Simulation summary

We ran r2SCAN on orthorhombic osmium tetrafluoride in Fdd2 and found that its E_form is -1.8 eV atom⁻¹.